intermetallic MgRuIn in Amm2, (001) plane strained biaxially by -2.4% by r2SCAN+D3(BJ) (remark: doubtful: the average over energy may be far from the value at the Fermi level itself, and can even change the other way) → N(E) within ~0.2 eV of EF 0.364 states/eV per atom
PrVOSe2 in C2/m, (001) plane strained biaxially by -0.5% by DFT-PBEsol → N(E) within ~0.2 eV of EF 1.765 states/eV per atom, electron spin polarization in an energy window around EF 97.93 %, highest spin moment of any atom 1.895 μ_B, elastic strain energy 0.610 meV/atom, direction-averaged in-plane stress σip (positive for tension) -0.989 GPa
CrB in Cmcm by AM05 → N(E) within ~0.2 eV of EF 0.667 states/eV per atom, average electron speed at the Fermi level 3.406 10⁵ m/s
intermetallic Ag5In3 in C2/m by DFT-PBEsol (remark: doubtful: the cells may differ in a second way, such as a distortion that only some of them made, so their differences needn't come from the stated change) → N(E) within ~0.2 eV of EF 0.284 states/eV per atom
intermetallic NpCo2 in Fd-3m by DFT-PBEsol → N(E) within ~0.2 eV of EF 2.344 states/eV per atom
scandium iridium cobalt germanide ScIrCoGe in F-43m, at 20 gigapascals by SCAN+rVV10 → N(E) within ~0.2 eV of EF 0.255 states/eV per atom, average electron speed at the Fermi level 5.480 10⁵ m/s, electron spin polarization in an energy window around EF 88.46 %, highest spin moment of any atom 1.258 μ_B
intermetallic FePd3Au in Cmcm, same cell size and shape as FePd3Cu by DFT-PBEsol → N(E) within ~0.2 eV of EF 0.624 states/eV per atom, electron spin polarization in an energy window around EF -53.21 %, highest spin moment of any atom 3.208 μ_B
intermetallic Ir2Co2PdAl5 in C2/m by optB88-vdW → N(E) within ~0.2 eV of EF 0.483 states/eV per atom, electron spin polarization in an energy window around EF -0.31 %, highest spin moment of any atom 0.393 μ_B
intermetallic Mo3Al4 in I4/mmm by DFT-r2SCAN → N(E) within ~0.2 eV of EF 0.620 states/eV per atom
hafnium indium oxide Hf3InO in Cmcm by DFT-r2SCAN → N(E) within ~0.2 eV of EF 0.425 states/eV per atom
intermetallic Cu6Sn in R-3m, same cell size and shape as Cu6Ge by DFT-r2SCAN → N(E) within ~0.2 eV of EF 0.266 states/eV per atom
Pt3TeS3Se2 in P3m1, (0001) plane strained biaxially by -2% by r2SCAN+D3(BJ) → N(E) within ~0.2 eV of EF 0.110 states/eV per atom, elastic strain energy 8.960 meV/atom, direction-averaged in-plane stress σip (positive for tension) -3.556 GPa
intermetallic Ag2Cd2InGa in Pm, (001) plane strained biaxially by +1.2% by DFT-r2SCAN → N(E) within ~0.2 eV of EF 0.305 states/eV per atom, elastic strain energy 1.529 meV/atom, direction-averaged in-plane stress σip (positive for tension) 0.987 GPa
VSeTe in P3m1 by PBEsol+SOC → N(E) within ~0.2 eV of EF 0.772 states/eV per atom, highest spin moment of any atom 1.066 μ_B, maximum absolute local orbital moment 0.007 μ_B
intermetallic Al2W5 in R-3m by WC → N(E) within ~0.2 eV of EF 0.764 states/eV per atom
intermetallic Ni4RhAl5 in P4/mmm by MS-PBEl → N(E) within ~0.2 eV of EF 0.381 states/eV per atom
ZnGaSnBi3 in Imm2, on the lattice of ZnGaSnSb3 by optB86b-vdW → N(E) within ~0.2 eV of EF 0.113 states/eV per atom
In3Sb2As in I4/mmm, uniaxial [110] strain of -0.8% by WC → N(E) within ~0.2 eV of EF 0.573 states/eV per atom
intermetallic BaMgZn2 in R3m, uniaxial [0001] strain of -1% by DFT-PBEsol → N(E) within ~0.2 eV of EF 0.746 states/eV per atom, average electron speed at the Fermi level 3.847 10⁵ m/s, elastic strain energy 0.332 meV/atom, tension-positive uniaxial stress -0.406 GPa
scandium nickel chromium oxide ScNiCr2O6 in R3 by BLYP (remark: not the ground state) → N(E) within ~0.2 eV of EF 0.849 states/eV per atom, electron spin polarization in an energy window around EF -5.42 %, highest spin moment of any atom 2.196 μ_B
intermetallic Hf2FeMg in P4/mmm by DFT (LDA) → N(E) within ~0.2 eV of EF 1.081 states/eV per atom
intermetallic ZrPdAuIn in F-43m, (111) plane strained biaxially by +1% by r2SCAN-L → N(E) within ~0.2 eV of EF 0.457 states/eV per atom, average electron speed at the Fermi level 5.651 10⁵ m/s, elastic strain energy 2.550 meV/atom, direction-averaged in-plane stress σip (positive for tension) 2.226 GPa
1T-VS2, at 4.5 gigapascals by DFT (LDA) → N(E) within ~0.2 eV of EF 0.645 states/eV per atom, average electron speed at the Fermi level 3.647 10⁵ m/s
Sc5AuAg4 in P4/mmm by DFT-r2SCAN → N(E) within ~0.2 eV of EF 0.743 states/eV per atom, shear modulus (VRH average) 33.68 GPa, Young's modulus (Voigt–Reuss–Hill average) 90.14 GPa, elastic stiffness coefficient c11 116.9 GPa, elastic stiffness coefficient c12 83.01 GPa, elastic stiffness coefficient c13 78.28 GPa
hafnium tin carbide Hf3SnC4 in Pm, same cell size and shape as Ge3SnC4 by TM → N(E) within ~0.2 eV of EF 0.526 states/eV per atom
V5WFe4 in P4/mmm by DFT-r2SCAN (remark: doubtful) → N(E) within ~0.2 eV of EF 0.704 states/eV per atom, electron spin polarization in an energy window around EF 16.27 %, highest spin moment of any atom 2.598 μ_B, element-resolved orbital moment for the most magnetic element 0.049 μ_B
La2YO2 in I4/mmm, +3.6% uniaxial strain along [100], other dimensions held by DFT-HSE06 → N(E) within ~0.2 eV of EF 0.739 states/eV per atom
intermetallic LuFeGa5 in P4/mmm by DFT-r2SCAN → N(E) within ~0.2 eV of EF 0.408 states/eV per atom
intermetallic TaMoNiAl in F-43m, uniaxial ε_[001] = +1.5%, ε⊥ = 0 by DFT-HSE06 → N(E) within ~0.2 eV of EF 0.057 states/eV per atom
GaB4P5 in R3m, -1.5% biaxial strain in the (0001) plane by DFT-r2SCAN → N(E) within ~0.2 eV of EF 0.091 states/eV per atom, elastic strain energy 6.292 meV/atom, direction-averaged in-plane stress σip (positive for tension) -4.740 GPa
Sn2Hg2SeTe3 in R-3m, same cell size and shape as Pb2Hg2SeTe3 by DFT-r2SCAN → N(E) within ~0.2 eV of EF 0.343 states/eV per atom
intermetallic WAlCu in I4mm by AM05 → N(E) within ~0.2 eV of EF 0.413 states/eV per atom, average electron speed at the Fermi level 5.124 10⁵ m/s